Mn3ZnB4 (space group Pmmm), (111) surface
functional: GGA-PBEsol
surface energy: 2.31 J m⁻²

Zr$_4$N$_5$H(130) surface (space group I4, no. 79)
functional: r²SCAN
surface energy: 1.36 J m⁻²